{"formula": "Mg2PtSn", "sg": "P4/mmm", "case": "Cu on the Pt site, site fraction 1/8", "xc": "MGGAC", "density of states within about 0.4 eV of the Fermi level [states/eV per atom]": 0.319}
{"formula": "Nb2AlC MAX phase", "case": "W on the Al site, site fraction 1/8", "xc": "HSE12s", "density of states within about 0.4 eV of the Fermi level [states/eV per atom]": 0.339}
{"formula": "Mg3RhCu2", "sg": "P-3m1", "case": "neutral O in an interstitial position, 36-site supercell", "xc": "r2SCAN+D3(BJ)-ATM", "density of states within about 0.4 eV of the Fermi level [states/eV per atom]": 0.362}
{"formula": "Sn7Ge4Si", "sg": "P3m1", "xc": "optB88-vdW", "density of states within about 0.4 eV of the Fermi level [states/eV per atom]": 0.136}
{"formula": "Mn4Co5Ni", "sg": "P4/mmm", "xc": "DFT-r2SCAN", "density of states within about 0.4 eV of the Fermi level [states/eV per atom]": 0.827, "spin polarisation near the Fermi level [%]": 14.33, "largest spin moment on one atom [μB]": 3.283}
{"formula": "ZrTiNb2Si8", "sg": "C222", "xc": "DFT (LDA)", "density of states within about 0.4 eV of the Fermi level [states/eV per atom]": 0.277}
{"formula": "Sc6P2S3O", "sg": "P-1", "case": "neutral Sc vacancy (next to 3 P and 3 S), 36-atom cell", "xc": "r2SCAN+D3(BJ)-ATM", "density of states within about 0.4 eV of the Fermi level [states/eV per atom]": 0.352}
{"formula": "TiGaF6", "sg": "R-3", "xc": "r2SCAN+rVV10", "remark": "doubtful: the run may have ended in a false, metastable or unconverged electronic or spin state", "density of states within about 0.4 eV of the Fermi level [states/eV per atom]": 0.353}
{"formula": "VRuFePt", "sg": "Pmmm", "case": "Au on the Pt site, site fraction 1/8", "xc": "DFT-PBEsol", "remark": "doubtful", "density of states within about 0.4 eV of the Fermi level [states/eV per atom]": 0.875, "spin polarisation near the Fermi level [%]": -19.85, "net spin moment of the cell [μB]": 11.91, "largest spin moment on one atom [μB]": 2.018}
{"formula": "CaCuBi2", "sg": "P4/nmm", "xc": "DFT-r2SCAN", "remark": "doubtful", "density of states within about 0.4 eV of the Fermi level [states/eV per atom]": 0.422}
{"formula": "HfPd5Zn", "sg": "P4/mmm", "case": "neutral Pd vacancy (12-fold site), 28-site supercell", "xc": "r2SCAN+D3(BJ)-ATM", "density of states within about 0.4 eV of the Fermi level [states/eV per atom]": 0.398}
{"formula": "Ba3Ta4O12", "sg": "Im-3m", "case": "Bi on the Ta site, site fraction 1/8", "xc": "OFR2", "density of states within about 0.4 eV of the Fermi level [states/eV per atom]": 0.095}
{"formula": "L12 NbRu3", "sg": "Pm-3m", "case": "Ni substituting for Nb, 1 in 8", "xc": "AM05", "density of states within about 0.4 eV of the Fermi level [states/eV per atom]": 1.092}
{"formula": "Ti2Cl3I3", "sg": "P-62m", "case": "Br on the I site, site fraction 1/9", "xc": "rVV10", "density of states within about 0.4 eV of the Fermi level [states/eV per atom]": 0.837}
{"formula": "La2Ag4ZnGa3", "sg": "P-4m2", "case": "neutral La vacancy, 30-site supercell", "xc": "DFT-HSE06", "density of states within about 0.4 eV of the Fermi level [states/eV per atom]": 0.507}
{"formula": "TaMo3Se6Te2", "sg": "P3m1", "case": "vanadium on the Mo site (site 2 of 3), site fraction 1/9", "xc": "rVV10", "density of states within about 0.4 eV of the Fermi level [states/eV per atom]": 0.413, "spin polarisation near the Fermi level [%]": -0.64, "net spin moment of the cell [μB]": 1.108, "largest spin moment on one atom [μB]": 0.174}
{"formula": "Co13Ni3", "sg": "Amm2", "xc": "DFT-r2SCAN", "density of states within about 0.4 eV of the Fermi level [states/eV per atom]": 0.787, "spin polarisation near the Fermi level [%]": -66.97, "largest spin moment on one atom [μB]": 1.903}
{"formula": "La8PtAs3Te4", "sg": "R-3m", "case": "neutral As vacancy, 32-site supercell", "xc": "DFT-HSE06", "density of states within about 0.4 eV of the Fermi level [states/eV per atom]": 0.519}
{"formula": "L21 TiCu2Al", "case": "Ru on the Ti site, site fraction 1/8", "xc": "DFT-HSE06", "density of states within about 0.4 eV of the Fermi level [states/eV per atom]": 0.357}
{"formula": "PtAgCuAl9", "sg": "P4mm", "xc": "DFT-PBEsol", "density of states within about 0.4 eV of the Fermi level [states/eV per atom]": 0.303}
{"formula": "BaHfAs2", "sg": "R-3m", "case": "neutral Hf-on-Ba antisite, 28-site supercell", "xc": "DFT-r2SCAN", "density of states within about 0.4 eV of the Fermi level [states/eV per atom]": 0.251}
{"formula": "Fe6BSi2", "sg": "P31m", "case": "neutral Fe vacancy (14-fold site), 27-atom cell", "xc": "r2SCAN+rVV10", "density of states within about 0.4 eV of the Fermi level [states/eV per atom]": 0.456, "spin polarisation near the Fermi level [%]": -54.48, "net spin moment of the cell [μB]": 37.87, "largest spin moment on one atom [μB]": 2.515}
{"formula": "PtSi2", "sg": "Fm-3m", "case": "Al on the Pt site, site fraction 1/16", "xc": "DFT-PBEsol", "density of states within about 0.4 eV of the Fermi level [states/eV per atom]": 0.304}
{"formula": "Ta2TiSi2C5", "sg": "P3m1", "case": "Ge on the C site (next to 4 Si), site fraction 1/15", "xc": "DFT-r2SCAN", "density of states within about 0.4 eV of the Fermi level [states/eV per atom]": 0.280}